DFT results

crystal, symmetry, theory, formation energy referenced to the C2 phases of Mg2Zn3O5 and Mg2Zn3S5 [meV/atom]
Mg2Zn3S3O2, P1, r2SCANh, 33.09